Compound & Space group & Case & Theory & Remark & Result \\
\hline
alpha-Al2O3 & R-3c & F on O's site next to Zr on Al's site, charge +1, spin 1/2, about C1 symmetry, nucleus: F with 2 Al at 1.79 to 1.98 Å and 1 Zr at 2.12 Å, part of the defect, 2.12 Å from the atom with the most spin & HSE06 hybrid DFT & in a test radical the isotropic part was over 25% off the all-electron value & ¹⁹F isotropic hfc constant 149 MHz; ¹⁹F dipolar hyperfine coupling T (A∥ = A$_{iso}$ + 2T) 57.5 MHz \\
initially bare Nb(110), after adsorbing 3.3 S per nm² & - & removal of one surface atom as Nb(g), 0.92 nm² cell & r2SCAN+rVV10 & not checked against measurements; an upper bound & energy required for removal at the least strongly held site found, any ligands being taken from the surface 7.98 eV \\
SnF4(001) & - & reaction Sn(OH)* + F* + H2O(g) → Sn(OH)2* + HF(g) at a top Sn atom (originally bonded to 6 F), 1.65 nm² cell & HSE06-D3(BJ)//r2SCAN+rVV10 & not checked against measurements & energy change on ligand uptake -0.11 eV \\
a-InGaO (In:Ga = 1:2) & - & Ga atom (bonded to 4 O at 1.82 to 1.88 Å) (the higher in coupling of 2 such), defect-free, quenched sample 8 & r2SCAN with semicore states & such values missed their lab check; a learned potential made the glass & gallium-71 quadrupolar coupling C_Q 14.4 MHz \\
Ru & P6$_{3}$/mmc, No. 194 & ordered alloy with As substituting for 1 of 16 Ru atoms, neutral Ru15As cell of symmetry P-6m2, in tension along [0001], other stresses relaxed & r2SCAN meta-GGA & run without spin, though a magnetic state lies lower at the highest stress & strain energy at 11.1% tensile strain 189.8 meV/atom; strain energy at 12.5% tensile strain 227.4 meV/atom; strain energy at 15% tensile strain 291.4 meV/atom \\
wurtzite BeO & P6$_{3}$mc, No. 186 & F$_\text{O}$–V$_\text{Be}$ center, charge -1, atom: F with 3 Be at 1.68 to 1.70 Å, part of the defect & HSE06 ΔSCF on r2SCAN geometries & such values missed their lab check, which had only other elements & F 1s core-level shift with respect to F_O in the +1 charge state -1.54 eV \\
clean GaAs(110) & - & reaction AsH3(g) → AsH2* + H* (dissociative adsorption; AsH2 goes to the Ga atom and H to the P atom) at two bonded surface atoms (bare Ga and bare P), 1.35 nm² cell & RPBE//r2SCAN+rVV10 & r2SCAN+rVV10 missed its lab check on barriers; the saddle may be that of another motion & activation energy from an intermediate 1.02 eV; transition state energy with respect to the isolated reactants 0.81 eV; reverse activation energy from an intermediate 0.47 eV \\
beta-Ga$_{2}$O$_{3}$ & C2/m, No. 12 & Mo$_\text{Ga}$, charge +1, spin 1, on the Ga site with 6 O at a mean 2.00 Å, about C1 symmetry, nucleus: Ga with 4 O at 1.82 to 1.87 Å, 3.36 Å from the atom with the most spin & HSE06 hybrid DFT & - & C$_{Q}$(⁶⁹Ga) 19.7 MHz; η$_{Q}$ 0.10; integrated spin magnetization in the atom's Voronoi volume 0.006 electrons; local s-channel spin population (PAW-sphere projection) 0.004 electrons; integrated p spin density inside the atomic PAW sphere 0.004 electrons; d contribution to the site's PAW-sphere spin magnetisation 0.001 electrons \\
a-InGaO (In:Ga = 1:5) & - & Ga atom (bonded to 5 O at 1.84 to 2.05 Å), defect-free, quenched sample 3 & r2SCAN with semicore states & such values missed their lab check; a learned potential made the glass & gallium-71 quadrupolar coupling C_Q -21.4 MHz \\
cubic IrAl & Pm$\bar{3}$m, No. 221 & W diffusing by the vacancy mechanism, on Ir's site, paired with a vacancy of Ir & RPBE on r2SCAN geometries & the same calculation in r2SCAN missed its lab check; may not be converged with the cell's size; a structure wasn't relaxed in its final electronic state; an upper bound & diffusion activation energy at constant vacancy concentration 4.70 eV \\
HfO2 & Pca21 & La on Hf's site, charge +2, spin 3/2, about C1 symmetry, nucleus: La with 8 O at 2.28 to 2.95 Å, part of the defect, 4.67 Å from the atom with the most spin & HSE06 hybrid DFT & a lower, rearranged state exists; the ground state is unsure; the defect's images may have set the spin's place; the electron may be partly the host's own & integrated spin magnetization in the atom's Voronoi volume 0.043 electrons; local s-channel spin population (PAW-sphere projection) 0.005 electrons; integrated p spin density inside the atomic PAW sphere 0.028 electrons; d contribution to the site's PAW-sphere spin magnetisation 0.006 electrons; f-orbital spin population in the atom's PAW sphere 0.007 electrons \\
Al7BN8 & Cm & Ta on Al's site, an ordered alloy, on the 4b site with 4 N neighbours at a mean 1.90 Å & r2SCAN meta-GGA & this charge state isn't settled & nearest-neighbour Ta–N distance, charge state -2 2.04 angstrom; displacement of Ta from the lattice site in charge state -2 0.20 angstrom \\